Calculated properties

compound & method & remark & result \\
\hline
I-42d ZnSnSb2(110) on F-43m CdSe(110) & r2SCAN+rVV10 with dielectric-dependent hybrid r2SCAN band edges & not checked against measurements & VBO (ZnSnSb$_2$ − CdSe) 1.63 eV; CBO (ZnSnSb$_2$ − CdSe) 0.20 eV \\
Nb on In2AsP(001) & r²SCAN & - & interface energy per unit area -0.77 J/m2 \\
P63/mmc ZrNi3(0001) on R-3c LaAlO3(0001) & r2SCAN+rVV10 & - & shortest distance across the interface 2.08 Å; interface dipole potential 2.25 eV \\
Os(0001) on ZrO2(110) (polar orthorhombic hafnia structure) & r2SCAN+rVV10 & - & interfacial separation 2.08 Å \\
NiSi$_2$(111) (fluorite structure)–Zn(0001) interface & r2SCAN+rVV10 & - & W$_{sep}$ 1.41 J/m2; adhesion energy W$_{ad}$ (capped at twice the metal's surface energy) 1.15 J/m2; θ$_c$ 0 degrees; interfacial separation 2.29 Å \\
tetragonal ZnGeAs$_2$(100)/tetragonal Si$_3$Ge(110) [diamond structure (100)] stack, coincidence cell 2 & r2SCAN+rVV10 with HSE06 band edges & not checked against measurements & VBO (ZnGeAs$_2$ − Si$_3$Ge) 0.33 eV; CBO (ZnGeAs$_2$ − Si$_3$Ge) 0.53 eV \\
L12 PaIr$_3$(110)/cubic NiAl(110) interface & r2SCAN+rVV10 & - & W$_{sep}$ 4.59 J/m2; shortest distance across the interface 2.55 Å; work function difference (PaIr$_3$ minus NiAl) -0.36 eV \\
Ta$_{0.7}$La$_{0.3}$O$_{1.6}$N$_{0.4}$ on 4H-SiC & r2SCAN with hybrid band edges & a learned potential made the glass; this method failed a lab check: barrier for electrons & electron injection barrier -0.02 eV \\